Simulation summary

Task: estimate the a collision-limit estimate on r²SCAN-D4//PBE0-D3(BJ) result for the gas-phase reaction ZnH(NEtMe) → ZnH + NEtMe (remark: not checked against measurements).
Answer: upper-limit estimate of log10(k$_∞$ / s⁻¹) at T = 200 °C -12.2, upper-limit estimate of log10(k$_∞$ / s⁻¹) at T = 300 °C -6.9 and upper-limit estimate of log10(k$_∞$ / s⁻¹) at T = 400 °C -3.2

Task: estimate the a collision-limit estimate on PBE0-D3(BJ) result for the gas-phase reaction Zn(acac)2 → Zn(acac) + acac (acac: acetylacetonato) (remark: not checked against measurements).
Answer: upper-limit estimate of log10(k$_∞$ / s⁻¹) at T = 200 °C -23.5, upper-limit estimate of log10(k$_∞$ / s⁻¹) at T = 300 °C -15.7 and upper-limit estimate of log10(k$_∞$ / s⁻¹) at T = 400 °C -10.2

Task: estimate the a collision-limit estimate on ωB97M-V//PBE0-D3(BJ) result for the gas-phase reaction WOCl4(OMe2) → WOCl4 + Me2O (remark: not checked against measurements).
Answer: upper-limit estimate of log10(k$_∞$ / s⁻¹) at T = 200 °C 10.3, upper-limit estimate of log10(k$_∞$ / s⁻¹) at T = 300 °C 11.6 and upper-limit estimate of log10(k$_∞$ / s⁻¹) at T = 400 °C 12.5

Q: What does a collision-limit estimate on ωB97M(2)//PBE0-D3(BJ) give for the gas-phase reaction AlMe2(vinyl) → AlMe2 + vinyl (remark: not checked against measurements)?
A: The upper-limit estimate of log10(k$_∞$ / s⁻¹) at T = 200 °C is -24.5, the upper-limit estimate of log10(k$_∞$ / s⁻¹) at T = 300 °C is -17.0 and the upper-limit estimate of log10(k$_∞$ / s⁻¹) at T = 400 °C is -11.7.

Task: estimate the a collision-limit estimate on PBE0-D3(BJ) result for the gas-phase reaction SiCl2(NMe3) → SiCl2 + NMe3 (remark: not checked against measurements).
Answer: upper-limit estimate of log10(k$_∞$ / s⁻¹) at T = 200 °C 5.5, upper-limit estimate of log10(k$_∞$ / s⁻¹) at T = 300 °C 7.8 and upper-limit estimate of log10(k$_∞$ / s⁻¹) at T = 400 °C 9.3

Task: estimate the a collision-limit estimate on ωB97M-V//PBE0-D3(BJ) result for the gas-phase reaction [ZrMe4]2 → 2 ZrMe4 (remark: not checked against measurements; at the collision or kT/h limit).
Answer: upper-limit estimate of log10(k$_∞$ / s⁻¹) at T = 200 °C 13.0

Task: estimate the a collision-limit estimate on ωB97M-V//PBE0-D3(BJ) result for the gas-phase reaction Si(NMe2)3(acac) → Si(NMe2)3 + acac (acac: acetylacetonato) (remark: not checked against measurements).
Answer: upper-limit estimate of log10(k$_∞$ / s⁻¹) at T = 200 °C -26.6, upper-limit estimate of log10(k$_∞$ / s⁻¹) at T = 300 °C -18.3 and upper-limit estimate of log10(k$_∞$ / s⁻¹) at T = 400 °C -12.4

Task: estimate the a collision-limit estimate on r²SCAN-D4//PBE0-D3(BJ) result for the gas-phase reaction SnF4(PH3) → SnF4 + PH3 (remark: not checked against measurements).
Answer: upper-limit estimate of log10(k$_∞$ / s⁻¹) at T = 200 °C 10.0, upper-limit estimate of log10(k$_∞$ / s⁻¹) at T = 300 °C 11.2 and upper-limit estimate of log10(k$_∞$ / s⁻¹) at T = 400 °C 12.0

Q: What does a collision-limit estimate on CCSD(T)//PBE0-D3(BJ) give for the gas-phase reaction LaCp2(iBu) → LaCp2 + iBu (remark: not checked against measurements; a large T1 diagnostic)?
A: The upper-limit estimate of log10(k$_∞$ / s⁻¹) at T = 200 °C is -10.9, the upper-limit estimate of log10(k$_∞$ / s⁻¹) at T = 300 °C is -5.6 and the upper-limit estimate of log10(k$_∞$ / s⁻¹) at T = 400 °C is -1.9.

Q: What does a collision-limit estimate on PBE0-D3(BJ) give for the gas-phase reaction Mo(CO)5(PH3) → Mo(CO)4(PH3) + CO (remark: not checked against measurements)?
A: The upper-limit estimate of log10(k$_∞$ / s⁻¹) at T = 200 °C is -1.9, the upper-limit estimate of log10(k$_∞$ / s⁻¹) at T = 300 °C is 1.5 and the upper-limit estimate of log10(k$_∞$ / s⁻¹) at T = 400 °C is 3.8.

Task: estimate the a collision-limit estimate on r²SCAN-D4//PBE0-D3(BJ) result for the gas-phase reaction Ir(iPr-amd)(CO)2 → Ir(CO)2 + iPr-amd (iPr-amd: N,N'-diisopropylacetamidinato) (remark: not checked against measurements; spin-orbit coupling is treated only roughly).
Answer: upper-limit estimate of log10(k$_∞$ / s⁻¹) at T = 200 °C -27.5, upper-limit estimate of log10(k$_∞$ / s⁻¹) at T = 300 °C -19.3 and upper-limit estimate of log10(k$_∞$ / s⁻¹) at T = 400 °C -13.5

Task: estimate the a collision-limit estimate on CCSD(T)//PBE0-D3(BJ) result for the gas-phase reaction AsH2(NHMe) → AsH2 + NHMe (remark: not checked against measurements).
Answer: upper-limit estimate of log10(k$_∞$ / s⁻¹) at T = 200 °C -8.8, upper-limit estimate of log10(k$_∞$ / s⁻¹) at T = 300 °C -4.0 and upper-limit estimate of log10(k$_∞$ / s⁻¹) at T = 400 °C -0.7

Task: estimate the a collision-limit estimate on ωB97M-V//PBE0-D3(BJ) result for the gas-phase reaction In(NEt2)3 → In(NEt2)2 + NEt2 (remark: not checked against measurements).
Answer: upper-limit estimate of log10(k$_∞$ / s⁻¹) at T = 200 °C -5.2, upper-limit estimate of log10(k$_∞$ / s⁻¹) at T = 300 °C -0.6 and upper-limit estimate of log10(k$_∞$ / s⁻¹) at T = 400 °C 2.6

Q: What does a collision-limit estimate on r²SCAN-D4//PBE0-D3(BJ) give for the gas-phase reaction HfMe4 → HfMe3 + Me (remark: not checked against measurements)?
A: The upper-limit estimate of log10(k$_∞$ / s⁻¹) at T = 200 °C is -16.8, the upper-limit estimate of log10(k$_∞$ / s⁻¹) at T = 300 °C is -10.7 and the upper-limit estimate of log10(k$_∞$ / s⁻¹) at T = 400 °C is -6.3.

Task: estimate the a collision-limit estimate on CCSD(T)//PBE0-D3(BJ) result for the gas-phase reaction TiCl3(StBu) → TiCl3 + StBu (remark: not checked against measurements).
Answer: upper-limit estimate of log10(k$_∞$ / s⁻¹) at T = 200 °C -11.3, upper-limit estimate of log10(k$_∞$ / s⁻¹) at T = 300 °C -6.0 and upper-limit estimate of log10(k$_∞$ / s⁻¹) at T = 400 °C -2.3

Task: estimate the a collision-limit estimate on ωB97M-V//PBE0-D3(BJ) result for the gas-phase reaction Ti(NMe2)2(OiPr)2 → Ti(NMe2)2(OiPr) + OiPr (remark: not checked against measurements; unsure, as CCSD(T) disagrees).
Answer: upper-limit estimate of log10(k$_∞$ / s⁻¹) at T = 200 °C -25.6, upper-limit estimate of log10(k$_∞$ / s⁻¹) at T = 300 °C -17.5 and upper-limit estimate of log10(k$_∞$ / s⁻¹) at T = 400 °C -11.8

Q: What does a collision-limit estimate on ωB97M-V//PBE0-D3(BJ) give for the gas-phase reaction [InMe2(vinyl)]2 → 2 InMe2(vinyl) (remark: not checked against measurements)?
A: The upper-limit estimate of log10(k$_∞$ / s⁻¹) at T = 200 °C is 10.3, the upper-limit estimate of log10(k$_∞$ / s⁻¹) at T = 300 °C is 11.9 and the upper-limit estimate of log10(k$_∞$ / s⁻¹) at T = 400 °C is 13.0.

Task: estimate the a collision-limit estimate on ωB97M-V//PBE0-D3(BJ) result for the gas-phase reaction Rh(iPr-amd)(C2H4)2 → Rh(iPr-amd)(C2H4) + C2H4 (iPr-amd: N,N'-diisopropylacetamidinato) (remark: not checked against measurements).
Answer: upper-limit estimate of log10(k$_∞$ / s⁻¹) at T = 200 °C 4.2, upper-limit estimate of log10(k$_∞$ / s⁻¹) at T = 300 °C 6.8 and upper-limit estimate of log10(k$_∞$ / s⁻¹) at T = 400 °C 8.6

Task: estimate the a collision-limit estimate on ωB97M(2)//PBE0-D3(BJ) result for the gas-phase reaction LaCp2(iPr) → LaCp2 + iPr (remark: not checked against measurements).
Answer: upper-limit estimate of log10(k$_∞$ / s⁻¹) at T = 200 °C -6.7, upper-limit estimate of log10(k$_∞$ / s⁻¹) at T = 300 °C -2.1 and upper-limit estimate of log10(k$_∞$ / s⁻¹) at T = 400 °C 1.1

Q: What does a collision-limit estimate on r²SCAN-D4//PBE0-D3(BJ) give for the gas-phase reaction Si(tBu)F3 → SiF3 + tBu (remark: not checked against measurements)?
A: The upper-limit estimate of log10(k$_∞$ / s⁻¹) at T = 200 °C is -17.6, the upper-limit estimate of log10(k$_∞$ / s⁻¹) at T = 300 °C is -11.0 and the upper-limit estimate of log10(k$_∞$ / s⁻¹) at T = 400 °C is -6.4.

Q: What does a collision-limit estimate on PBE0-D3(BJ) give for the gas-phase reaction SiF3(OtBu) → SiF3 + OtBu (remark: not checked against measurements)?
A: The upper-limit estimate of log10(k$_∞$ / s⁻¹) at T = 200 °C is -36.4, the upper-limit estimate of log10(k$_∞$ / s⁻¹) at T = 300 °C is -26.7 and the upper-limit estimate of log10(k$_∞$ / s⁻¹) at T = 400 °C is -19.8.

Q: What does a collision-limit estimate on CCSD(T)//PBE0-D3(BJ) give for the gas-phase reaction ZrCl4(NMe3) → ZrCl4 + NMe3 (remark: not checked against measurements)?
A: The upper-limit estimate of log10(k$_∞$ / s⁻¹) at T = 200 °C is 6.9, the upper-limit estimate of log10(k$_∞$ / s⁻¹) at T = 300 °C is 8.9 and the upper-limit estimate of log10(k$_∞$ / s⁻¹) at T = 400 °C is 10.3.

Q: What does a collision-limit estimate on PBE0-D3(BJ) give for the gas-phase reaction [AlCl2(OEt)]2 → 2 AlCl2(OEt) (remark: not checked against measurements)?
A: The upper-limit estimate of log10(k$_∞$ / s⁻¹) at T = 200 °C is -11.4, the upper-limit estimate of log10(k$_∞$ / s⁻¹) at T = 300 °C is -5.7 and the upper-limit estimate of log10(k$_∞$ / s⁻¹) at T = 400 °C is -1.7.

Task: estimate the a collision-limit estimate on ωB97M(2)//PBE0-D3(BJ) result for the gas-phase reaction Zr(OMe)4(OH2) → Zr(OMe)4 + H2O (remark: not checked against measurements).
Answer: upper-limit estimate of log10(k$_∞$ / s⁻¹) at T = 200 °C 12.2 and upper-limit estimate of log10(k$_∞$ / s⁻¹) at T = 300 °C 12.9